Simulation summary

polar orthorhombic (Pca2_1) Hf0.5Zr0.5O2, Sr on 3.12% of cation sites, compensating O vacancies on 1.56% of O sites, uncompensated O vacancies on 3.12% of O sites, fully relaxed, one Zr16Hf15SrO61 special quasirandom structure (SQS), single-domain, x_1 along the long axis and x_3 along P, with P referenced to fluorite; LDA (remark: not checked against measurements); d33 -3.5 pm/V; d31 0.2 pm/V; d32 -2.3 pm/V; d15 0.5 pm/V; d24 9.6 pm/V; thin-film piezoelectric coefficient d33,f along c, substrate-clamped -4.25 pm/V
ZrO2 (polar orthorhombic, No. 29) doped with Sr and W on 6.25% and 6.25% of the cation sites respectively, fully relaxed, one Zr28Sr2W2O64 special quasirandom structure (SQS), single-domain, x_1 along the long axis and x_3 along P, with P referenced to fluorite; r2SCAN+rVV10 (remark: not checked against measurements; uncertain, as one strain is very soft); d33 -4.0 pm/V; d31 -5.4 pm/V; d32 -2.7 pm/V; d15 -3.8 pm/V; d24 10.3 pm/V